First-principles data

zinc-blende GeSi, W_Ge defect, ordered model, q = -2, n_def = 1×10²⁰ cm⁻³, without phonon-carrier scattering by HSE06 (partly with r2SCAN force constants) + T-matrix and Boltzmann transport (remark: the same calculation in r2SCAN missed its lab check on dopants that give free carriers; from a small supercell, whose images affect the defect strongly; the real, disordered material conducts heat much less well) → lattice thermal conductivity at 300 K (with only the defect's mass change) 51.8 W/(m K), lattice thermal conductivity at 300 K (with only the defect's force-constant change) 69.1 W/(m K)
monoclinic HfO2 (P21/c), Co_Hf defect, charge -2, 3 unpaired electrons, no free-carrier scattering, 1×10²⁰ defects/cm³, axes a < b < c by r2SCAN + T-matrix and Boltzmann transport (remark: this method missed its lab check on dopants that give free carriers; the defect's scattering is probably a little low; leaves out scattering by the defect's spin or reorientation; the host's anharmonic force constants fit less well than usual) → lattice thermal conductivity at 300 K (along a) 11.3 W/(m K), lattice thermal conductivity at 300 K (along b) 12.5 W/(m K), lattice thermal conductivity at 300 K (perpendicular to a and b) 9.78 W/(m K)
GaN, Pt_Ga defect, q = -1, 2 unpaired e⁻, directional avg., excl. free-carrier scattering by HSE06 (partly with r2SCAN force constants) + T-matrix and Boltzmann transport (remark: the same calculation in r2SCAN missed its lab check on dopants that give free carriers; the defect's scattering is probably a little low; leaves out scattering by the defect's spin or reorientation) → lattice thermal conductivity at 300 K (1e17 defects/cm³) 233 W/(m K), lattice thermal conductivity at 300 K (1e18 defects/cm³) 213 W/(m K), lattice thermal conductivity at 300 K (1e19 defects/cm³) 156 W/(m K), lattice thermal conductivity at 300 K (1e20 defects/cm³) 63.2 W/(m K)
diamond (C), Mo_C defect, +2 charge state, Mo displaced from the lattice site on relaxation, without phonon–carrier scattering by PBEsol (partly with r2SCAN force constants) + T-matrix and Boltzmann transport (remark: the same calculation in r2SCAN missed its lab check on dopants that give free carriers; from a small supercell, whose images affect the defect strongly) → lattice thermal conductivity at 300 K (1e17 defects/cm³) 2280 W/(m K), lattice thermal conductivity at 300 K (1e18 defects/cm³) 2060 W/(m K), lattice thermal conductivity at 300 K (1e19 defects/cm³) 1270 W/(m K), lattice thermal conductivity at 300 K (1e20 defects/cm³) 400 W/(m K)
4H-SiC (P63mc), K_C defect, polytype 4H, C h-site, defect charge +1, spin 2S = 2, no carrier-phonon scattering, N_def = 1×10²⁰ cm⁻³, orientational average by HSE06 (partly with r2SCAN force constants) + T-matrix and Boltzmann transport (remark: the same calculation in r2SCAN missed its lab check on dopants that give free carriers; leaves out scattering by the defect's spin or reorientation; from a small supercell, whose images affect the defect strongly) → lattice thermal conductivity at 300 K (with only the defect's mass change) 328 W/(m K)
GaAs, Hf_Ga defect, zero net charge, N↑ − N↓ = 1 by r2SCAN + T-matrix and Boltzmann transport (remark: this method missed its lab check; leaves out scattering by the defect's spin or reorientation; the force constants are rough; sensitive to a small gap between the defect's levels) → lattice thermal conductivity at 300 K (1e17 defects/cm³) 42.5 W/(m K), lattice thermal conductivity at 300 K (1e18 defects/cm³) 41.5 W/(m K), lattice thermal conductivity at 300 K (1e19 defects/cm³) 35.6 W/(m K), lattice thermal conductivity at 300 K (1e20 defects/cm³) 21.4 W/(m K), lattice thermal conductivity at 300 K (1e21 defects/cm³) 8.26 W/(m K)
wurtzite ZnO (P63mc), Ce on Zn's site, charge +2, no free-carrier scattering, 1e20 defects/cm³, averaged over directions by PBEsol (partly with r2SCAN force constants) + T-matrix and Boltzmann transport (remark: the same calculation in r2SCAN missed its lab check on dopants that give free carriers; the defect's scattering is probably a little low) → lattice thermal conductivity at 300 K (with only the defect's force-constant change) 24.8 W/(m K)
diamond-cubic Ge (Fd-3m), Ir on Ge's site, neutral, 1 unpaired electron, 1e20 defects/cm³ by PBEsol (partly with r2SCAN force constants) + T-matrix and Boltzmann transport (remark: the same calculation in r2SCAN missed its lab check; leaves out scattering by the defect's spin or reorientation; from a small supercell, whose images affect the defect strongly; the host's gap nearly or wholly closes in this functional; sensitive to a small gap between the defect's levels) → lattice thermal conductivity at 300 K (free paths limited by boundaries to 20 nm) 5.37 W/(m K), lattice thermal conductivity at 300 K (free paths limited by boundaries to 100 nm) 9.30 W/(m K), lattice thermal conductivity at 300 K (free paths limited by boundaries to 1000 nm) 14.4 W/(m K)
rutile SnO2 (P42/mnm), Mg on Sn's site, charge -1, 1 unpaired electron, no free-carrier scattering, 1e20 defects/cm³, averaged over directions by HSE06 (partly with r2SCAN force constants) + T-matrix and Boltzmann transport (remark: the same calculation in r2SCAN missed its lab check on dopants that give free carriers; leaves out scattering by the defect's spin or reorientation; the change in the bonds probably reaches beyond the atoms calculated) → lattice thermal conductivity at 300 K (with only the defect's mass change) 41.2 W/(m K)
GaInZnO4 (R3m), Al_Ga defect, ordered host, 1×10²⁰ defects per cm³ in charge state 0 by PBEsol (partly with r2SCAN force constants) + T-matrix and Boltzmann transport (remark: the same calculation in r2SCAN missed its lab check; the real, disordered material conducts heat much less well) → lattice thermal conductivity at 300 K (along c) 16.5 W/(m K)
beta-Si3N4 (P63/m), As on N's site, 6h N site, charge -2, As relaxed off the site, no free-carrier scattering, 1e20 defects/cm³ by HSE06 (partly with r2SCAN force constants) + T-matrix and Boltzmann transport (remark: the same calculation in r2SCAN missed its lab check on dopants that give free carriers; the defect's scattering is probably a little low; may not be converged in the phonon mesh; this method makes the pure crystal's conductivity far too high) → lattice thermal conductivity at 300 K (perpendicular to c) 52.8 W/(m K), lattice thermal conductivity at 300 K (along c) 81.0 W/(m K)
ZnSe, As_Zn defect, defects of charge +1 at 1 × 10²⁰ cm⁻³, no scattering by free electrons or holes by r2SCAN + T-matrix and Boltzmann transport (remark: this method missed its lab check on dopants that give free carriers; the defect's scattering is probably a little low) → lattice thermal conductivity at 300 K (with only the defect's force-constant change) 10.8 W/(m K)